Calculated properties

When Ge on Ti's site in Ti5Si3 [P63/mcm] (the lowest of the inequivalent sites) is calculated with r2SCAN, the μ(Ge) is 0 Bohr magnetons, the trace of the relaxation volume tensor is -0.5 Å^3, the d_min(Ge-Ti) is 2.49 Å and the d_min(Ge-Si) is 2.69 Å.